First-principles data

HfNbCuSi2 in C2/m, Zr_Nb, 1 in 6 | r2SCAN | density of states within about 0.4 eV of the Fermi level: 0.281 states/eV per atom
SrMgZnSb2O8 in P3 | MACE-MPA-0 (machine-learned potential) | volume: 17.9 Å³ per atom